r²SCAN predicts that Pd6InGe in I4/mmm (on the lattice of Au6InGe) has a calculated band gap of 0.0 eV.
PBEsol gives VGe2 in P6222 (+2% biaxial strain in the (0001) plane, other dimensions held) a calculated band gap of 0.0 eV.
WC predicts that tetragonal Mo5Ta2V in I4/mmm has a calculated band gap of 0.0 eV.
HSE06+D3 gives CF5NS2 in P-1 a calculated band gap of 4.8 eV.
r2SCAN0 gives rhombohedral AgLuTe2 in R-3m a calculated band gap of 2.5 eV.
r2SCAN+D3(BJ) predicts that monoclinic Ga4In2S3Se2Te in Cm (shear strain of +3% between the [010] and [001] directions) has a calculated band gap of 1.5 eV.
HSE06 gives orthorhombic Cu2Ga3NiSc2Zr in Ima2 a calculated band gap of 0.0 eV.
M05-2X predicts that In3AlP3As in P3m1 has a calculated band gap of 3.4 eV.
PBEsol gives rhombohedral AuO2Sb in R-3m (biaxially strained by -2% in the (0001) plane) a calculated band gap of 0.0 eV.
HSE06@PBE predicts that monoclinic BaHNSr in Cm has a calculated band gap of 2.9 eV.
r²SCAN predicts that orthorhombic Hg3S4Zn in Amm2 (Imm2-ordered) has a calculated band gap of 0.3 eV.
When CdI2 (phase not stated) is measured, the band gap is 3.5 eV. evGW@r2SCAN predicts that rhombohedral cadmium(II) iodide (CdI2) in R-3m has a calculated band gap of 4.0 eV.
HSE06 gives trigonal K2O7PbSi2Sr in P3 a calculated band gap of 4.6 eV.
MVS gives hexagonal AlC2Hf5 in P-6m2 a calculated band gap of 0.0 eV.
HSE06 predicts that trigonal Cd3MgSeTe3 in P3m1 (biaxially strained by -1.2% in the (0001) plane) has a calculated band gap of 1.4 eV.
Experimentally, SrO (NaCl type, Fm-3m) has a band gap of 6.0 eV (approximate). HSE06 gives cubic strontia (SrO) in Pm-3m a calculated band gap of 4.3 eV.
HSE06 gives trigonal LiO4RbW in P31c a calculated band gap of 6.2 eV.
PBEsol predicts that tetragonal Mg4S2SeTe in P-4m2 has a calculated band gap of 1.6 eV.
LDA predicts that Nb2Pd in P4/nmm has a calculated band gap of 0.0 eV.
PBEsol gives orthorhombic Co4Ir2MoTi in Cmmm a calculated band gap of 0.0 eV.
mBJ gives Y2Sc6SbAs7 in Imm2 a calculated band gap of 0.0 eV.
HSE06 gives cubic SFWO (Sr2FeWO6) in Fm-3m (AFM, alternating (111) planes) (remark: doubtful: the run may have ended in a false, metastable or unconverged electronic or spin state) a calculated band gap of 2.5 eV.
HSE06 gives tetragonal Br4Cl2In2Pd in I4/mmm (-1.5% strain along the [001] axis, no transverse cell relaxation) a calculated band gap of 0.8 eV.
GLLB-SC predicts that tetrafluoromethane phase II (at 3 gigapascals) has a calculated band gap of 16.1 eV.